Calculated properties

amorphous SiO$_{2}$ with 4.1 OH per nm², carrying the product of O-H* + MoOCl$_{4}$ → O-MoOCl$_{3}$* + HCl, reaction MoOCl3* + H2 → MoHOCl2* + HCl, 1.45 nm² supercell, gas pressure 10 Pa by transition-state theory on ωB97M-V//r2SCAN+rVV10 (remark: not checked against measurements; one patch of a glass that a learned potential made; the slab has a lower form) → log10 of the net rate per site in s⁻¹, ignoring competing reactions (150 °C) -12.3, log10 of the net rate per site in s⁻¹, ignoring competing reactions (250 °C) -9.5, log10 of the net rate per site in s⁻¹, ignoring competing reactions (350 °C) -7.5, log10 of the net rate per site in s⁻¹, ignoring competing reactions (450 °C) -6.1
W (110), bare, reaction [S]* + MoO2Cl2 → Cl* + [S]MoO2Cl* at a full inhibitor layer of butanethiol (bound by BuSH → C4H9* + S* + ½ H2; 2.7 per nm²), 1.48 nm² supercell, gas pressure 10 Pa by transition-state theory on optB88-vdW//r2SCAN+rVV10 (remark: not checked against measurements; from a constrained structure, not a true saddle; the adsorbed precursor is ionized, so this holds only at about one per cell; the product can fall back, so it assumes a further step that takes 1 s; the top may be a constrained point on the way into the layer; with estimated vibrations) → log10 of the net rate per site in s⁻¹, ignoring competing reactions (250 °C) -7.0, log10 of the net rate per site in s⁻¹, ignoring competing reactions (400 °C) -8.6, log10 of the net rate per site in s⁻¹, ignoring competing reactions (550 °C) -9.6
a-Al$_{2}$O$_{3}$ with a surface OH coverage of 7.2 per nm², reaction O-H* + BuCCH → O-(BuCCH·H)* (BuCCH = 1-hexyne), 1.11 nm² supercell, gas pressure 10 Pa by transition-state theory on rev-vdW-DF2//r2SCAN+rVV10 (remark: this method missed its lab check on sticking probabilities; includes a surface proton's move; one patch of a glass that a learned potential made; other bonds change too; the product can fall back, so it assumes a further step that takes 1 s; the slab has a lower form) → log10 of the net rate per site in s⁻¹, ignoring competing reactions (150 °C) -9.0, log10 of the net rate per site in s⁻¹, ignoring competing reactions (250 °C) -9.5, log10 of the net rate per site in s⁻¹, ignoring competing reactions (350 °C) -10.4, log10 of the net rate per site in s⁻¹, ignoring competing reactions (450 °C) -11.0
bare Cu(111), reaction Ru(EtCp)2 → C14H17Ru* + H* (by C-H scission; Ru(EtCp)2 = bis(ethylcyclopentadienyl)ruthenium) at a full inhibitor layer of pyrrole (bound by pyrrole → C4H4N* + ½ H2; 4.0 per nm²), less one molecule per cell,, 1.48 nm² cell, gas at 10 Pa by transition-state theory on r2SCAN+rVV10 (remark: not checked against measurements; assumes that the H is carried off; with estimated vibrations) → log10 of the net rate per site in s⁻¹, ignoring competing reactions (150 °C) -5.7, log10 of the net rate per site in s⁻¹, ignoring competing reactions (250 °C) -4.7, log10 of the net rate per site in s⁻¹, ignoring competing reactions (350 °C) -4.0
a-HfO$_{2}$ with a surface OH coverage of 6.7 per nm², reaction O-H* + Ru(tmm)(CO)3 → O-Ru(CO)3(tmm·H)* (Ru(tmm)(CO)3 = tricarbonyl(trimethylenemethane)ruthenium) at a full inhibitor layer of 3-hexyne (bound by hexyne + H* → C6H11*; 2.5 per nm²), 1.19 nm² supercell, gas pressure 10 Pa by transition-state theory on ωB97M-V//r2SCAN+rVV10 (remark: not checked against measurements; one patch of a glass that a learned potential made; the product can fall back, so it assumes a further step that takes 1 s; with estimated vibrations) → log10 of the net rate per site in s⁻¹, ignoring competing reactions (150 °C) -26.8, log10 of the net rate per site in s⁻¹, ignoring competing reactions (250 °C) -22.1, log10 of the net rate per site in s⁻¹, ignoring competing reactions (350 °C) -19.2
a-Ta$_{2}$O$_{5}$ with a surface OH coverage of 4.7 per nm², reaction Ru(acac)2(CO)2 → Ru(acac)(CO)2* + acac* (Ru(acac)2(CO)2 = bis(acetylacetonato)dicarbonylruthenium), 1.27 nm² supercell, gas pressure 10 Pa by transition-state theory on r2SCAN+rVV10 (remark: this method missed its lab check on sticking probabilities; crowded by its periodic images; from a constrained structure, not a true saddle; one patch of a glass that a learned potential made; the product can fall back, so it assumes a further step that takes 1 s; the slab has a lower form; with estimated vibrations) → log10 of the net rate per site in s⁻¹, ignoring competing reactions (150 °C) -15.4, log10 of the net rate per site in s⁻¹, ignoring competing reactions (250 °C) -13.9, log10 of the net rate per site in s⁻¹, ignoring competing reactions (350 °C) -14.4, log10 of the net rate per site in s⁻¹, ignoring competing reactions (450 °C) -14.7
NH$_{2}$/NH-terminated amorphous Si$_{3}$N$_{4}$ (4.3 NH$_{2}$/nm², 4.3 NH/nm²), reaction N-[C2H6ClSi]* + MoO2Cl2 → N-MoOCl2(O[C2H6ClSi])* at a full inhibitor layer of dichlorodimethylsilane (bound by SiMe2Cl2 + H* → SiC2H6Cl* + HCl; 2.6 per nm²), less one molecule per cell,, 1.16 nm² supercell, gas pressure 10 Pa by transition-state theory on r2SCAN+rVV10 (remark: not checked against measurements; its edge-sharing tetrahedra may be unusually reactive; one patch of a glass that a learned potential made; the slab has a lower form; with estimated vibrations) → log10 of the net rate per site in s⁻¹, ignoring competing reactions (250 °C) -14.1, log10 of the net rate per site in s⁻¹, ignoring competing reactions (400 °C) -11.0, log10 of the net rate per site in s⁻¹, ignoring competing reactions (550 °C) -9.5
clean TiN(100), reaction RuCp2 → C10H9Ru* + H* (by C-H scission, on the surface's metal atoms; RuCp2 = bis(cyclopentadienyl)ruthenium) at a full inhibitor layer of bis(dimethylamino)dimethylsilane (bound by SiMe2(NMe2)2 → SiC4H12N* + C2H6N*; 1.1 per nm²), 1.78 nm² supercell, gas pressure 10 Pa by transition-state theory on r2SCAN+rVV10 (remark: not checked against measurements; assumes that the H is carried off; its electronic state is in doubt; with estimated vibrations) → log10 of the net rate per site in s⁻¹, ignoring competing reactions (150 °C) -12.7, log10 of the net rate per site in s⁻¹, ignoring competing reactions (250 °C) -10.2, log10 of the net rate per site in s⁻¹, ignoring competing reactions (350 °C) -8.5
bare Ru(0001), reaction Ru(chd)(CO)3 → Ru(chd)(CO)2* + CO* (Ru(chd)(CO)3 = tricarbonyl(1,3-cyclohexadiene)ruthenium) at a full inhibitor layer of trimethoxy(propyl)silane (bound by Si(nPr)(OMe)3 → SiC6H15O3* + ½ H2; 1.9 per nm²), less one molecule per cell,, 1.57 nm² cell, gas at 10 Pa by transition-state theory on optB88-vdW//r2SCAN+rVV10 (remark: not checked against measurements; an unconfirmed saddle; with estimated vibrations) → log10 of the net rate per site in s⁻¹, ignoring competing reactions (150 °C) 4.2, log10 of the net rate per site in s⁻¹, ignoring competing reactions (250 °C) 4.2, log10 of the net rate per site in s⁻¹, ignoring competing reactions (350 °C) 4.1
Mo(110)-(2×1)-O (0.5 ML, threefold hollow sites), reaction aniline → NHPh* + H* (by N-H scission, with the H going to the surface's O), 1.12 nm² supercell, gas pressure 10 Pa by transition-state theory on rev-vdW-DF2//r2SCAN+rVV10 (remark: this method missed its lab check on sticking probabilities; the product can fall back, so it assumes a further step that takes 1 s; with estimated vibrations) → log10 of the net rate per site in s⁻¹, ignoring competing reactions (150 °C) -5.2, log10 of the net rate per site in s⁻¹, ignoring competing reactions (250 °C) -6.9, log10 of the net rate per site in s⁻¹, ignoring competing reactions (350 °C) -8.2, log10 of the net rate per site in s⁻¹, ignoring competing reactions (450 °C) -9.0